Calculated properties

Calculations on HfZrAs₂S₂(100) surface (space group Imm2) (3.6 Å film) with HISS (remark: doubtful: it includes the strain energy of another functional's geometry) yield a surface energy per unit area of 1.06 J m⁻².

With DFT-r2SCAN, we obtain for the (010) surface of CaSn4Se6 (space group Cmm2) (8.8 Å film) an electron work function of 5.15 eV.